non-crystalline HfOF2, reaction Hf(hfac)3* + F* → Hf vacancy + HfF(hfac)3(g) at a top Hf atom (originally bonded to 6 F), 1.39 nm^2 surface supercell by rev-vdW-DF2//r2SCAN+rVV10 (remark: not checked against measurements; a state may be metastable; crowded by its periodic images; one site of one small amorphous model) => desorption energy of the etch product 1.71 eV
the gas-phase protolysis Al(CH3)3 + (CH3)3CNH2 → Al((CH3)3CNH)(CH3)2 + CH4 by transition-state theory with Eckart tunneling on ωB97M-V//ωB97X-D3(BJ) (remark: this method missed its lab check on rates) => log10 of the reaction probability per collision (100 °C, high-pressure limit) -7.8, log10 of the reaction probability per collision (200 °C, high-pressure limit) -7.5, log10 of the reaction probability per collision (300 °C, high-pressure limit) -7.2, log10 of the reaction probability per collision (400 °C, high-pressure limit) -6.9